First-principles data

Calculations on a Si dangling bond (backed by three Si) near the interface of Al2O3 on Si(001) (0.5 Å into the Si from interface 2, the lower (001) face of Si against Al2O3, total charge 0, reaction: among the atoms of Si-Cl + H2O, a step that breaks Si-Cl, Al-O and O-H and forms Si-O, Al-Cl and O-H) with r2SCAN + transition-state theory with a kT/h prefactor (remark: one path at one site in one model; a more direct path may be much lower; not checked against measurements) yield a base-10 logarithm of the zero-point-corrected forward rate in s⁻¹ at 125 °C of 6.8 and a base-10 logarithm of the zero-point-corrected forward rate in s⁻¹ at 400 °C of 9.5. Calculations on single V atom on freestanding monolayer 1H-WSe$_2$ with one W and its six coordinating Se atoms removed with HSE06+rVV10 on r2SCAN+rVV10 geometries (remark: not checked against measurements; the empty opening is metastable; leaving the opening costs more) yield a ΔE‡ for passage through the sheet, relative to the landing site of 1.09 eV. With HSE06 band edges on the r2SCAN+rVV10 line-up, we obtain for a shorted metal-ferroelectric-metal structure of Pca2_1 Hf$_{0.5}$Zr$_{0.5}$O$_2$(001) with Ti-terminated TiN(111) as top and bottom electrodes (8 cation planes thick, ordered alloy, rock-salt TiN strained to fit the film, abrupt single-domain model, polarization counted from cubic fluorite, with 1 O added for each outermost cation at its top interface, polarized away from the top interface) (remark: this method missed its lab check; the film became distorted at an interface) an n-type SBH (polarization into the interface) of 0.80 eV. With HSE, we obtain for interstitial H near the interface of Al2O3 on cation-terminated In0.5Ga0.5As(001) (5.1 Å into the amorphous Al2O3 from interface 1, the upper cation-terminated (001) face of In0.5Ga0.5As against Al2O3, bonded to 1 O at charge +1, bonded to 2 Al at charge -1) (remark: one site in one model; shallow levels aren't counted; includes a wider rearrangement of the stack) a stable charge state for E$_F$ from E$_V$ to E$_C$ in In$_{0.5}$Ga$_{0.5}$As of 1 e. With r2SCAN ΔSCF, we obtain for Cl on O's site next to Cl on O's site in Cu2O (Pn-3m) (charge -2, atom: Cl with 4 Cu at 2.17 to 2.54 Å and 1 O at 2.77 Å, part of the defect) (remark: such values missed their lab check, which had only other elements) a Cl 2p XPS chemical shift vs. Cl on the O site (q = +1) of -4.10 eV, an initial-state component of the Cl 2p XPS chemical shift, referenced to chlorine substituting for oxygen in the +1 charge state of -4.08 eV and a final-state relaxation contribution to the Cl 2p BE shift (reference: Cl on the O sublattice at charge +1) of -0.02 eV. With rev-vdW-DF2, we obtain for the transition state for diffusion of O into the N-terminated ε-TaN(10-11) surface (between the most stable absorbed states of O at depths ≤ 2.15 Å and 2.15–4.3 Å, at 1.2 atoms/nm²) (remark: the saddle leads to a state with a displaced host atom) a lower of the two O vibrational frequencies perpendicular to the path (host atoms fixed) of 450 1/cm and an O vib. freq. (fixed host, higher of 2 modes ⊥ to path) of 682 1/cm. With DD-PBE0 on r2SCAN geometries, we obtain for an Co atom dissolved interstitially in amorphous La$_2$Hf$_2$O$_7$ (q = +2, cell-to-cell mean) (remark: not checked against measurements; a learned potential made the glass) an activation barrier for moving 10 Å from the ground-state site of 2.13 eV. Calculations on the reaction Ru(CH2CHCHCH2)(PhEt)* → Ru(CH2CHCCH2)(PhEt)* + H* on Ru(10-15) precovered with 5.9 CO per nm² (1.69 nm² cell, PhEt: ethylbenzene) with rev-vdW-DF2 yield a d$_{TS}$(C-H), breaking bond of 1.65 angstrom, an absolute value of the transition-state imaginary frequency, frozen slab of 711 1/cm, a Bader charge on the adsorbate in the transition state (net) of -0.23 e and a ΔE$_{ZPE}$‡ for the forward reaction of -0.14 eV. With HSE06+rVV10 on r2SCAN+rVV10 geometries, we obtain for Cs single atom + V_S(top) in free-standing 1T-TiS$_2$ monolayer (remark: the same calculation in r2SCAN+rVV10 missed its lab check) an E$_{ads}$ at the most favorable site, referenced to the isolated atom, positive for binding of 3.67 eV, an E$_{TS}$ (through-sheet penetration, free atom = 0) of 2.64 eV, an energy of the lowest-energy site referenced to the adatom on the pristine sheet of -0.27 eV and an energy change from an adatom on the pristine sheet to the transition state for crossing the sheet of 6.04 eV. Calculations on gaseous Cu(NEtMe) (name: (ethylmethylamido)copper) with G0W0@ωB97X-D3(BJ)//ωB97X-D3(BJ) (remark: not checked against measurements) yield a binding energy of occupied level 7, counted from the highest, with levels of like energy grouped of 12.1 eV, a binding energy of occupied level 8, counted from the highest, with levels of like energy grouped of 13.0 eV, a binding energy of occupied level 9, counted from the highest, with levels of like energy grouped of 13.8 eV, a binding energy of occupied level 10, counted from the highest, with levels of like energy grouped of 14.5 eV, a binding energy of occupied level 11, counted from the highest, with levels of like energy grouped of 14.9 eV and a binding energy of occupied level 12, counted from the highest, with levels of like energy grouped of 15.3 eV. Calculations on CH3CH(CH3)NH2 adsorbed on Al-terminated Ni2Al3(10-11) with optB88-vdW//rev-vdW-DF2 (remark: the same calculation in rev-vdW-DF2 missed its lab check) yield an adsorption energy (negative values indicate binding) of -1.40 eV and a formation energy w.r.t. CH$_4$(g) + NH$_3$(g) + H$_2$(g) of 0.68 eV. With r²SCAN, we obtain for an O atom (bonded to 3 In; 3.93 Å from the defect) at an O vacancy holding one H (charge +1; as H on metal; the missing O was bonded to 1 In and 2 Ga; nearest metals Ga at 1.9 Å, Ga at 2.5 Å, In at 2.6 Å, In at 2.9 Å and Ga at 3.6 Å) in amorphous In-Ga oxide (In:Ga = 2:1) (remark: such values missed their lab check; a learned potential made the glass) a ¹⁷O QCC (C_Q) of 4.03 MHz and an electric-field-gradient (EFG) asymmetry η of 0.58. Calculations on La on Hf's site next to interstitial H in HfZrO4 (Pc) (polar orthorhombic phase, Hf and Zr in alternate (001) planes, charge +1, spin 1/2, about C1 symmetry, nucleus: Zr with 7 O at 2.01 to 2.35 Å, 2.11 Å from the atom with the most spin) with HSE (remark: a lower, rearranged state exists) yield a ⁹¹Zr quadrupole coupling constant C$_Q$ of -16.3 MHz, an EFG asymmetry (V$_{xx}$ − V$_{yy}$)/V$_{zz}$ of 0.76, a site spin magnetisation (Voronoi-cell integration) of -0.012 electrons, an atomic s spin population ρ$_s$ (PAW sphere) of -0.003 electrons and a N$_d$↑ − N$_d$↓ in the atom's PAW sphere of -0.009 electrons. Calculations on the reaction cyclo[C(CH$_3$)N(CH$_3$)SiN(CH$_3$)]* → SiN(C(CH$_3$)(NCH$_3$))(CH$_3$)* on Co(0001) with rev-vdW-DF2 yield a d$_{TS}$(Si-N), breaking bond of 2.92 angstrom, an absolute value of the transition-state imaginary frequency, frozen slab of 91 1/cm, a Bader charge on the adsorbate in the transition state (net) of -0.25 e and a ΔE$_{ZPE}$‡ for the forward reaction of -0.02 eV. Calculations on F-covered (7.7 per nm²) rearranged C54-TiSi$_2$(001), starting from the bare surface (simulation cell with a 1.57 nm² cross-section parallel to the surface) with r2SCAN+rVV10 (remark: a rebuilt layer, which a real surface needn't reach) yield a mean net atomic charge (Bader) before modification, surface Si that gains 3 added F neighbors of -0.29 e, an average Bader charge on surface Si atoms with 3 added F, after surface modification of 1.95 e, an average backbond length to Si before the modification for surface Si bound to 3 of the added F (intact backbonds only) of 2.378 angstrom and a ⟨d(Si–Si)⟩ of the intact back bonds after modification for surface Si bonded to 3 of the added F atoms of 2.317 angstrom. Calculations on an osmium-on-hafnium substitution in monoclinic hafnium oxide (P2$_1$/c, #14) (charge +1, spin 3/2, about C1 symmetry, nucleus: O with 1 Os at 1.89 Å and 2 Hf at 2.11 to 2.20 Å, 1.89 Å from the atom with the most spin) with r2SCAN on HSE06 geometries (remark: in a test radical the isotropic part was over 25% off the all-electron value) yield a ¹⁷O isotropic hyperfine coupling constant of -9.48 MHz and a ¹⁷O anisotropic hfi parameter (A∥ − a)/2 of 5.24 MHz.